Calculated properties

Q: What does PET-MAD, by classical dynamics give for Ca3Ni4Ga4 [I-43m] (temperature: 1400)?
A: The average coefficient of linear thermal expansion between 300 K and 1400 K from MD simulations using a universal machine-learning potential is 15.9 10⁻⁶/K.